Computed values

At the DFT (r2SCAN) level, VCoCuAl4 (P4/mmm) shows a maximum atomic magnetic moment μ_max of 1.68 μB, a μ0M of 0.23 T, an abs(P(EF)) of 17 % and a magnetic energy difference ΔE = E_other − EFM (lowest-energy other order) of 20 meV per magnetic atom.

At the DFT (PBE) level, Sm4O4BrCl3 (P4mm) shows a mass per unit volume of 6.25 g/cc and an energy above the lowest-energy combination of other phases of 13 meV/atom.

At the DFT (r2SCAN) level, lithium manganese dioxide (I4_1/amd, tetragonal) shows a mass per unit volume of 4.48 g/cc, an energy above the lowest-energy combination of other phases of -19 meV/atom, an E_coh of 4.81 eV/atom and a density of states at the Fermi level of 0.14 per eV per atom. As measured, LiMnO2 (orthorhombic, Pmmn) has a density of 4.2 g/cm³.

At the DFT (r2SCAN) level, UTaO5 (Pma2, orthorhombic) shows a calculated VBM–CBM gap of 1.10 eV.

According to DFT (PBE), MoReFeB2 (Cmmm) has a maximum atomic magnetic moment μ_max of 1.73 μB, a μ0M of 0.00 T, an abs(P(EF)) of 0.0 % and a magnetic energy difference ΔE = E_other − EFM (lowest-energy other order) of -29 meV per magnetic atom.

According to DFT (r2SCAN), SrNi3O6 (C2/m) has an enthalpy of formation of -1.51 eV/atom.

According to an optimally tuned hybrid with spin-orbit coupling, KAgSe (P4/nmm, tetragonal) has a calculated VBM–CBM gap of 1.85 eV.

According to DFT (r2SCAN), CaVHO2 (P4/mmm, tetragonal) has a maximum atomic magnetic moment μ_max of 1.17 μB, a μ0M of 0.00 T and a magnetic energy difference ΔE = E_other − EFM (lowest-energy other order) of -167 meV per magnetic atom.